First-principles data

## titanium monoxide in P-62m, (10-11) face, 9.5 Å film
GGA-PBEsol results
surface energy: 1.8 J/m²

## CsCl-type RuZr, (110) face, 4.6 Å film
MACE-MPA-0 (machine-learned potential) results
surface energy: 1.8 J/m²

## ordered Mg0.25Cd0.5Zn0.25S in Cm, (010) face, 10.0 Å film
GGA-PBEsol results
surface energy: 0.4 J/m²

## tungsten mononitride in P63mc, (10-10) face, 5.0 Å film
PW91 results
remark: doubtful: it includes the strain energy of another functional's geometry
surface energy: 0.9 J/m²

## ordered MgS0.5Se0.5 in P4/mmm, (110) face, 10.6 Å film
r²SCAN+rVV10 results
remark: doubtful: it includes the strain energy of another functional's geometry
surface energy: 0.5 J/m²

## RuReTi2 in Fm-3m, (110) face, 6.6 Å film
GGA-PBE results
surface energy: 2.7 J/m²

## MoNb2Si6 in C222, (001) face, 6.5 Å film
PET-OMat-S (machine-learned potential) results
surface energy: 1.9 J/m²

## Pt3Au2Ag in Amm2, (010) surface, 5.5 Å film
BLYP results
remark: doubtful: it includes the strain energy of another functional's geometry
surface energy: 0.8 J/m²

## AgAu in R-3m, (11-20) face, 7.3 Å film
WC results
remark: doubtful: it includes the strain energy of another functional's geometry
surface energy: 1.2 J/m²

## CuO in P42/mmc, (101) surface, 5.1 Å film
PBE+D3(BJ) results
remark: doubtful: it includes the strain energy of another functional's geometry
surface energy: 0.9 J/m²

## In2Au in P4/nmm, (100) face, 7.1 Å film
GGA-PBEsol results
remark: doubtful: it includes the strain energy of another functional's geometry
surface energy: 0.6 J/m²

## Zn2CdTe3 in I-4m2, (100) face, 6.6 Å film
GGA-PBE results
remark: doubtful: it includes the strain energy of another functional's geometry
surface energy: 0.2 J/m²

## calcium magnesium silicide in Pnma, (010) face, 11.0 Å film
r²SCAN results
remark: doubtful: it includes the strain energy of another functional's geometry
surface energy: 1.1 J/m²

## brannerite-type cadmium metavanadate, (010) face, 7.1 Å film
vdW-DF-C09 results
remark: doubtful: it includes the strain energy of another functional's geometry
surface energy: 0.9 J/m²

## SnSiO4 in C2221, (110) surface, 15.8 Å film
SevenNet-0 (machine-learned potential) results
surface energy: 0.5 J/m²

## epsilon-SnAg3 in Pmmn, (100) face, 4.8 Å film
MACE-MPA-0 (machine-learned potential) results
surface energy: 0.6 J/m²